compound; symmetry; method; result; observed
RbBiS2; R-3m, No. 166; r2SCAN+rVV10; "density 5.25 g/cm^3; energy relative to the most stable decomposition products -54 meV/atom; cohesive energy 3.32 eV per atom"; -
Rb2SiO3; Cmcm, No. 63; DFT (PBE); "density 3.57 g/cm^3; energy relative to the most stable decomposition products 30 meV/atom; cohesive energy 4.83 eV per atom"; -
Cs3As; Pm-3m, No. 221; r2SCAN+rVV10; "density 4.66 g/cm^3; energy relative to the most stable decomposition products 176 meV/atom; cohesive energy 1.64 eV per atom; density of states at the Fermi level 0.86 per eV per atom"; -
K2CoO2; I4/mmm, No. 139; r2SCAN+rVV10; "density 2.89 g/cm^3; energy relative to the most stable decomposition products 49 meV/atom; cohesive energy 3.86 eV per atom"; -
Sr3La2Ge3; P63/mcm, No. 193; r2SCAN meta-GGA; "density 4.80 g/cm^3; energy relative to the most stable decomposition products 75 meV/atom; cohesive energy 3.83 eV per atom; density of states at the Fermi level 0.11 per eV per atom"; -
RbYSe2; P63/mmc, No. 194; r2SCAN meta-GGA; "density 4.44 g/cm^3; energy relative to the most stable decomposition products 37 meV/atom; cohesive energy 4.48 eV per atom"; -
Eu2AuAs; Fm-3m, No. 225; DFT (PBE); "density 9.25 g/cm^3; energy relative to the most stable decomposition products 60 meV/atom; cohesive energy 3.49 eV per atom; density of states at the Fermi level 0.22 per eV per atom"; -
V7S8; P-3m1, No. 164; DFT (PBE); "density 4.60 g/cm^3; energy relative to the most stable decomposition products 72 meV/atom; cohesive energy 5.07 eV per atom; density of states at the Fermi level 0.58 per eV per atom"; V7S8 (eliopoulosite, P3221): density = 4.545 g/cm³ (single crystal, from X-ray cell and empirical formula with minor Ni, Fe, Co, Mo, X-ray density)